Computed values

Within GGA-PBEsol, a substitutional tin impurity at the zinc site ($\mathrm{Sn_{Zn}}$) in wurtzite ZnTe (P6$_{3}$mc) (1 in 18) is found to have a substitution energy of 1.53 eV.

V substituting for Ti in TiSi3C4 (Amm2) (1 in 6) was studied in r2SCAN+D3(BJ)-ATM, where its substitution energy equals 0.96 eV.

P substituting for Se (site 1 of 2) in Pd3Se4 (R-3m) (1 in 16) was studied in r2SCAN+D3(BJ), where its substitution energy equals 0.76 eV.

Within HSE, a substitutional ruthenium impurity at the rhodium site ($\mathrm{Ru_{Rh}}$) (4-fold site) in La$_{2}$Rh$_{3}$PtP$_{4}$ (C222) (1 in 9) (remark: doubtful: it includes the strain energy of another functional's geometry) is found to have a substitution energy of 0.13 eV.

A substitutional indium impurity at the gallium site ($\mathrm{In_{Ga}}$) (site 1 of 2) in Ga$_{3}$Al$_{4}$As$_{7}$ (I$\bar{4}$m2) (1 in 6) was studied in HSE (remark: doubtful: it includes the strain energy of another functional's geometry), where its substitution energy equals 0.34 eV.

A substitutional iron impurity at the titanium site ($\mathrm{Fe_{Ti}}$) in Ba$_{2}$TiO$_{4}$ (P2$_{1}$/c) (1 in 4) was studied in r²SCAN, where its substitution energy equals 6.01 eV.

Sn substituting for Pb (6-fold site) in PbS (P21/m) (1 in 16) was studied in HSE (remark: doubtful: it includes the strain energy of another functional's geometry), where its substitution energy equals 0.27 eV.

Ca substituting for Lu in LuCuSi (P63/mmc) (1 in 8) was studied in r2SCAN+SOC (remark: doubtful: it includes the strain energy of another functional's geometry), where its substitution energy equals 0.70 eV.

A substitutional nitrogen impurity at the oxygen site ($\mathrm{N_{O}}$) in RbAgO$_{2}$ (C2/c) (1 in 16) was studied in HSE, where its substitution energy equals 3.71 eV.

A substitutional arsenic impurity at the sulfur site ($\mathrm{As_{S}}$) (next to 3 Mo) in TaMoSSe$_{3}$ (P3m1) (1 in 6) was studied in r²SCAN (remark: doubtful: it includes the strain energy of another functional's geometry), where its substitution energy equals 1.71 eV.

Li substituting for Ti in TiS (P63/mmc) (1 in 18) was studied in PET-OMAD-S (machine-learned potential), where its substitution energy equals 0.67 eV.

A substitutional calcium impurity at the scandium site ($\mathrm{Ca_{Sc}}$) in cubic ScN (1 in 27) was studied in GGA-PBEsol, where its substitution energy equals 3.46 eV.